Calculated properties

crystal	space group	case	theory	remark	result
substitutional Ni on Al sites at the Σ5 (310)[001] STGB in L1₂ Al₃Sc	-	segregant areal density 0.95 nm^-2	RPBE	not checked against measurements	segregation energy from the same sort of site in bulk Al3Sc (negative if bound) (most stable site) -0.98 eV
a bilayer of α-In2Se3-type Al2Se3 (fourfold side up) on α-In2Se3-type Al2Se3 (fourfold side down) sliding from AbBcA BcAaB to AbBcA CaBbC stacking	-	sites lettered from the bottom, anions in capitals	optB86b-vdW	not checked against measurements; sensitive to the choice of valence shells; a change to the β form may be easier than sliding	sliding barrier (out of AbBcA BcAaB stacking) 20.64 meV per unit cell; sliding barrier per area (out of AbBcA BcAaB stacking) 1.685 meV/Å²; sliding barrier (out of AbBcA CaBbC stacking) 10.55 meV per unit cell
(CH₃)₂NNH₂* → N(CH₃)₂* + NH₂* on the Mo(110) surface with 2.3 (Cp) nm⁻² preadsorbed	-	lateral cell area: 1.75 nm²	harmonic transition-state theory on optB88-vdW//rev-vdW-DF2	the same calculation in rev-vdW-DF2 missed its lab check on clean surfaces' barriers; may be too fast, as any rise to the separated fragments isn't counted	log10 of the forward rate constant in s⁻¹ (200 °C) 11.9; log10 of the forward rate constant in s⁻¹ (300 °C) 12.2; log10 of the forward rate constant in s⁻¹ (400 °C) 12.4
gaseous TeMe(SMe)	-	name: (methanethiolato)(methyl)tellurium	G0W0@ωB97X-D3(BJ)//ωB97X-D3(BJ)	-	binding energy of occupied level 1 (counted from the highest, with levels of like energy grouped) 8.1 eV
β-ZrF₄ (1̄11) facet	-	reaction ZrI4* → Zr vacancy + ZrI4(g) at a top Zr atom (originally bonded to 6 F), A = 1.80 nm² per surface cell	ωB97M-V//r2SCAN+rVV10	not checked against measurements	desorption energy of the etch product 0.99 eV
rutile cell of 16 TiO₂ formula units in which 2 Sc and 1 W occupy Ti sites	-	most stable of the configurations tested, unstressed, monoclinic Cm, axes as in ideal rutile with a ≤ b	PBEsol on r2SCAN+rVV10 geometries	not checked against measurements; the rutile cell can't hold a distortion that may lower it	mean Born effective charge of Sc along a 4.39 e; mean Born effective charge of Sc along b 4.39 e; mean Born effective charge of Sc along c 5.23 e; mean Born effective charge of O along a -3.00 e; mean Born effective charge of O along b -3.00 e; mean Born effective charge of O along c -3.62 e
α-alumina	-	zinc–calcium defect pair (Zn(Al)–Ca(Al)), charge -1, spin 1/2, about C1 symmetry, nucleus: O with 4 Al at 1.85 to 1.98 Å, 2.58 Å from the atom with the most spin	r2SCAN on HSE06 geometries	-	quadrupole coupling eQVzz/h of ¹⁷O 1.96 MHz; net spin on the atom (in its Voronoi cell) 0.036 electrons
4H-SiC	P63mc	B on C's site next to Cl on C's site, 4H polytype, charge -2, on the C site with 4 Si at 1.88 to 1.90 Å and the C site with 4 Si at 1.89 Å	r²SCAN	-	Bader charge of C (one atom 3.5 Å from the defect's centre) -2.75 e; Bader charge of Si (one atom 4.0 Å from the defect's centre) 1.88 e; Bader charge of C (mean over 3 atoms 4.1 Å from the defect's centre) -2.74 e; Bader charge of Si (one atom 4.5 Å from the defect's centre) 2.73 e; Bader charge of C (one atom 4.5 Å from the defect's centre) -2.80 e; Bader charge of C (one atom 4.7 Å from the defect's centre) -2.74 e
amorphous InGaZnO4 (cooled at 3 K/ps)	-	O atom (bonded to 2 In and 1 Ga; 3.15 Å from the defect) at an O vacancy (charge +2; the missing O was bonded to 3 Ga; nearest metals Ga at 1.6 Å, Ga at 2.1 Å, Ga at 2.7 Å, Ga at 2.7 Å and In at 3.2 Å)	r²SCAN	not checked against measurements; a learned potential made the glass; includes a lasting rearrangement of the glass; without the cell's charged background, about 0.2 eV higher per unit of positive charge; with the core hole its sign may differ	initial-state O 1s binding-energy shift (relative to its element's mean in the defect-free film) -0.82 eV; initial-state O 1s binding-energy shift (relative to the same atom without the defect) 0.04 eV
amorphous In-Ga oxide (In:Ga = 2:1)	-	O atom (bonded to 2 In and 1 Ga at 1.86 to 2.09 Å), defect-free, quenched sample 7	r²SCAN	such values missed their lab check; a learned potential made the glass	quadrupole coupling C_Q of ¹⁷O 5.21 MHz; field-gradient asymmetry η 0.54
decomposition of adsorbed CF₃C(O)₂CHC(CF₃)O to adsorbed CHC(CF₃)O and adsorbed CF₃C(O)O on the Rh(100) surface	-	-	rev-vdW-DF2	not checked against measurements	reaction energy (each species adsorbed separately) -0.93 eV
sinoite (disilicon dinitride oxide)	-	substitutional nickel on the silicon site, charge 0, spin 2, about C1 symmetry, nucleus: N with 2 Si at 1.75 to 1.76 Å and 1 Ni at 1.90 Å, 1.9 Å from the atom with the most spin	r2SCAN on HSE06 geometries	in a test radical the isotropic part was over 25% off the all-electron value	isotropic ¹⁴N hyperfine coupling a 19.1 MHz; axial ¹⁴N hyperfine coupling b (A∥ = a + 2b) 6.21 MHz
baddeleyite (zirconia)	-	tantalum–nitrogen defect pair (Ta(Zr)–N(O)), charge state 0, at the O site coordinated by 4 Zr at 2.15–2.27 Å	r²SCAN	such values missed their lab check	initial-state O 1s binding-energy shift from the perfect crystal (mean over 2 atoms 3.4 Å from the defect's centre) -0.03 eV; initial-state O 1s binding-energy shift from the perfect crystal (one atom 3.5 Å from the defect's centre) -0.01 eV; initial-state O 1s binding-energy shift from the perfect crystal (one atom 3.7 Å from the defect's centre) -0.01 eV; initial-state O 1s binding-energy shift from the perfect crystal (one atom 4.7 Å from the defect's centre) -0.11 eV
α-cristobalite SiO₂(101) surface with 4.9 single silanol groups per nm²	-	C atom (in C4H10BO2; bonded to 3 H and C; one of 2 alike) of the adsorbed product of the step O-H* + B(OEt)3 → O-B(OEt)2* + EtOH, adsorbed at a surface density of 0.61 × 10¹⁴ per cm²	r2SCAN+rVV10	the product may have lower forms	bond length C-H 1.09 Å; bond length C-C 1.51 Å; height above the adsorbate-free surface's top heavy atom 1.7 Å
β-gallium oxide	-	silicon–indium defect pair (Si(Ga)–In(Ga)), charge +1, at a 6-fold site of Ga and a 4-fold site of Ga, C1 symmetry, local vibrational mode: the highest of 4, mainly a stretch of O-Si	r²SCAN	-	share of the mode's kinetic energy (on an O 1.64 Å from the defect's Si) 0.52; share of the mode's kinetic energy (on the defect's Si) 0.37; share of the mode's kinetic energy (on an O 1.65 Å from the defect's Si) 0.05
H–Ge(100)(2×1) with one Ge–H bond per dimer atom	-	Ti atom (in C6H18N3Ti; bonded to 3 N, and to Ge of the surface) of the adsorbed product of the step Ge-H* + Ti(NMe2)4 → Ge-Ti(NMe2)3* + HNMe2, adsorbed at a surface density of 0.78 × 10¹⁴ per cm²	PBEsol ΔSCF on r2SCAN+rVV10 geometries	not checked against measurements; the product may have lower forms; less sure, as electrons probably drifted into a level that the hole pulls down; less sure for a transition metal in a compound	core-level Ti 2p3/2 binding-energy shift (relative to Ti bonded to 4 N in gaseous Ti(NMe2)4) -0.40 eV